Simulation summary

Calculations on the ($\mathrm{In_{Hf}}$ + $\mathrm{Ti_{Hf}}$) complex in monoclinic HfO$_{2}$ (charge 0, spin 1/2, about C1 symmetry, nucleus: O with 3 Hf at 2.14 to 2.22 Å and 1 Ti at 2.27 Å, 2.85 Å from the atom with the most spin) with r2SCAN on HSE06 geometries (remark: a lower, rearranged state exists) yield a ¹⁷O C$_{Q}$ of -1.54 MHz and a Voronoi spin population of the atom of 0.019 electrons.